DFT results

We ran r2SCAN+rVV10 on C<sub>2</sub>H<sub>2</sub>KN<sub>9</sub> (No. 14) and found that its elastic constant (C11) is 91.3 GPa, its elastic constant (C12) is 13.8 GPa, its elastic constant (C13) is 9.6 GPa, its elastic constant (C22) is 25.0 GPa, its elastic constant (C23) is 16.5 GPa and its elastic constant (C33) is 23.3 GPa.
We ran r²SCAN on Ni<sub>5</sub>Cr (No. 65) and found that its resistivity times mean free path along worst axis is 11.6 ×10⁻¹⁶ Ω m² and its spin polarisation of current is 20 %.
When LiAlI<sub>4</sub>O<sub>12</sub> (No. 2) is calculated with r2SCAN+rVV10, the volume is 14 Å³ per atom.
We ran r²SCAN on Pt5ZnP (P4/mmm) and found that its elastic constant (C11) is 323 GPa, its elastic constant (C12) is 228 GPa, its elastic constant (C13) is 165 GPa, its elastic constant (C33) is 344 GPa, its elastic constant (C44) is 72.5 GPa and its elastic constant (C66) is 133 GPa.
We ran r²SCAN on Sc7Te (Cmcm) and found that its formation energy is -0.3 eV per atom.
When Nb<sub>3</sub>Ti<sub>3</sub>B<sub>4</sub> (No. 38) is calculated with r²SCAN, the plasma frequency is 3.69 eV, the rms Fermi velocity is 2.88 ×10⁵ m/s, the resistivity times mean free path is 11.4 ×10⁻¹⁶ Ω m², the lowest plasma frequency is 3.41 eV, the highest plasma frequency is 4.06 eV and the resistivity times mean free path along best axis is 9.38 ×10⁻¹⁶ Ω m².
When ScNiBaSe<sub>3</sub> (No. 2) is calculated with r2SCAN+rVV10, the energy above hull is 37 meV/atom, the cohesive energy is 4.92 eV/atom and the density is 5.39 g/cm³.
We ran r²SCAN on YZrCu2 (P4/mmm) and found that its permittivity at 633 nm (ε1) is -1.3 and its permittivity at 633 nm (ε2) is 14.
When PaOSeCl (No. 160) is calculated with r2SCAN+rVV10, the electron mass (in the ab plane) is 10 m_e and the electron mass (along c) is 49 m_e.
When ordered LiTa<sub>0.5</sub>Nb<sub>0.5</sub>O<sub>3</sub> (No. 146) is calculated with r²SCAN, the theoretical least direct gap slope with log volume is -2.36 eV and the hydrostatic bulk modulus is 124 GPa.
When ScLa<sub>2</sub>K<sub>3</sub>Te<sub>6</sub> (No. 12) is calculated with r2SCAN+rVV10, the formation energy is -1.6 eV per atom.
When FeMo<sub>5</sub> (No. 65) is calculated with r²SCAN, the formation energy is 0.1 eV per atom.